Computed values

We ran r²SCAN on the (111) Br6 Cs2 Se1 surface [Fm-3m] (12.3 Å film) and found that its VBM depth below vacuum is 6.47 eV. When the (001) Hf1 O5 Y2 surface [Cmcm] (5.4 Å film) is calculated with GGA-PBE, the VBM depth below vacuum is 4.04 eV. We ran GGA-PBE on neutral Si on the Ge site in Ge1 O4 Si1 [P21/c] (36-atom cell) and found that its mean outward relaxation of the nearest neighbours around the defect is -0.076 Å and its maximum atomic displacement in the host lattice is 0.090 Å. When a two-dimensional structure of Sb2 Se2 Te1 [R-3m] (3 layers) is calculated with revPBE+D3(BJ), the computed electronic band gap is 0.33 eV. When the (10-10) C1 N1 Ti2 surface [R-3m] (3.5 Å film) is calculated with GGA-PBEsol, the work function Φ is 3.29 eV. When a (010)-cut slab of Ca2 Cd1 Pd1 (about 8 Å thick (on the ordered crystal's own axes), with Ba for the outermost Ca) is calculated with GGA-PBE, the mean nearest-neighbour distance is 2.899 Å, the thickness d from the bottommost to the topmost atom is 7.434 Å and the substituent–host NN distance in the slab is 2.964 Å. When MnReS4 [P-1] is calculated with PBE+D3(BJ) (remark: doubtful), the me* is 3.04 m0. When Al3 As4 In2 P1 [Imm2] is calculated with HSEsol, the computed electronic band gap is 1.49 eV.